Calculated properties

* Cu6Sn5 (#15): r2SCANh energy of formation 0.0 eV/atom; vs experimental value: formation enthalpy = -77.4 kJ/mol, or -0.07293 eV/atom (η', 298 K)